{"compound": "AuRuF6", "space_group": "C2/m", "method": "r²SCAN+rVV10", "antiferromagnetic transition temperature [K]": 15, "magnetic ordering temperature in the mean-field approximation [K]": 24, "asymptotic Curie temperature [K]": -16, "bandwidth of spin-wave excitations [meV]": 5.0, "maximum magnon propagation speed [km s⁻¹]": 3.0, "velocity of the slowest spin waves [km s⁻¹]": 0.77}
{"compound": "C4H20MnN2O10S2", "space_group": "P-1", "method": "r²SCAN+U+rVV10", "antiferromagnetic transition temperature [K]": 1.4, "magnetic ordering temperature in the mean-field approximation [K]": 5.5, "asymptotic Curie temperature [K]": -5.7, "bandwidth of spin-wave excitations [meV]": 0.58, "maximum magnon propagation speed [km s⁻¹]": 0.47, "velocity of the slowest spin waves [km s⁻¹]": 0.01}